Computed values

* RbNaLi2Se2 (P4mm, tetragonal): DFT-LDA conduction-band effective mass 0.25 m_0
* ZnInAsSe (R3m): r2SCAN-L conduction-band effective mass 0.05 m_0
* RbScZnBr6 (P312, trigonal): r2SCAN meta-GGA (remark: doubtful) conduction-band effective mass 1.41 m_0
* Al4GaP4As (Imm2): DFT (PBEsol) (remark: doubtful) conduction-band effective mass 0.33 m_0
* LiNbO3-type magnesium metasilicate: DFT (PBEsol) conduction-band effective mass 0.43 m_0
* YLuV2Se8 (I-4, tetragonal): r2SCAN meta-GGA conduction-band effective mass 1.27 m_0
* InGa2BAsP3 (Cm): r2SCAN meta-GGA (remark: doubtful) conduction-band effective mass 0.20 m_0
* Sc4InGaN6 (P2/m, monoclinic): r2SCAN meta-GGA (remark: doubtful) conduction-band effective mass 0.48 m_0
* SnGe3Se4 (Cm): r2SCAN+rVV10 (remark: doubtful) conduction-band effective mass 0.45 m_0
* Rb2KAt3 (P-3m1, trigonal): r2SCAN meta-GGA conduction-band effective mass 0.29 m_0
* Cd2MgS2Te (I-4m2, tetragonal): AK13 conduction-band effective mass 0.30 m_0
* SnPtO4 (I41md, tetragonal): DFT (PBEsol) conduction-band effective mass 0.44 m_0
* Sr2ThAg2S5 (C2/m): r2SCAN+D4 conduction-band effective mass 0.59 m_0
* Ca2AuN (R3m): mBEEF conduction-band effective mass 0.20 m_0
* PbBiF5 (C2/c, monoclinic): WC conduction-band effective mass 0.53 m_0
* YScCu2O4 (P-3m1, trigonal): r2SCAN meta-GGA conduction-band effective mass 0.94 m_0
* LaLuTa2O8 (C2): r2SCAN+rVV10 (remark: doubtful) conduction-band effective mass 1.55 m_0
* CdHgZn2Te4 (Cm): DFT-LDA conduction-band effective mass 0.04 m_0
* TaAsO5 (P4/nmm): DFT (PBEsol) conduction-band effective mass 0.79 m_0
* KNaCu2Se2 (P-3m1, trigonal): r2SCAN+D4 conduction-band effective mass 0.10 m_0
* AlGa3O4 (P1): r2SCAN meta-GGA conduction-band effective mass 0.31 m_0
* RbPbI3 (rubidium triiodoplumbate) (I4/mcm, tetragonal): TASK conduction-band effective mass 0.22 m_0
* Y2O2ClBr (P4mm, tetragonal): SOGGA conduction-band effective mass 0.83 m_0
* Cs2K2BeBi2 (R-3m, rhombohedral): r2SCAN meta-GGA conduction-band effective mass 0.25 m_0
* Sc3LuO6 (P3m1): DFT-LDA conduction-band effective mass 1.06 m_0
* MgCd2STe2 (Cm, monoclinic): DFT-LDA conduction-band effective mass 0.11 m_0
* CuAl4InO8 (R3m, rhombohedral): r2SCAN+D3(BJ) conduction-band effective mass 0.40 m_0
* MgGeP2O8 (C2/m, monoclinic): r2SCAN meta-GGA conduction-band effective mass 0.58 m_0
* YTlGeI6 (P312, trigonal): r2SCAN meta-GGA conduction-band effective mass 0.80 m_0
* HfSi2GeO8 (Cmmm): DFT-LDA conduction-band effective mass 0.54 m_0
* LiAg4Br5 (I4/m): r2SCAN+D3(BJ)-ATM conduction-band effective mass 0.25 m_0
* LiMgBi (R-3m, rhombohedral): MS-PBEl conduction-band effective mass 0.06 m_0